Computed values

Compound	Symmetry	Case	Method	Remark	Transverse orbital magnetoresistance Δρ/ρ (averaged over three axes, with field times mean free path at 100 T nm) [%]	Transverse orbital magnetoresistance Δρ/ρ (averaged over three axes, with field times mean free path at 1000 T nm) [%]	Longitudinal orbital magnetoresistance Δρ/ρ (averaged over three axes, with field times mean free path at 100 T nm) [%]	Longitudinal orbital magnetoresistance Δρ/ρ (averaged over three axes, with field times mean free path at 1000 T nm) [%]
tetragonal InPd2Y2	P4/mbm	relaxed using the r2SCAN functional	HSE06 + Boltzmann transport with a constant mean free path	not checked against measurements	4.0	78	1.2	15
tetragonal NiLaAsO	P4/nmm	relaxed using the r2SCAN functional	LAK + Boltzmann transport with a constant mean free path	not checked against measurements	0.40	28	0.20	11
tetragonal Be12W	I4/mmm	relaxed using the r2SCAN functional	PBEsol + Boltzmann transport with a constant mean free path	not checked against measurements	3.2	73	1.4	19
orthorhombic Tl5La3	Cmcm	r2SCAN-relaxed structure, b < a < c	LAK + Boltzmann transport with a constant mean free path	not checked against measurements	4.7	89	1.9	26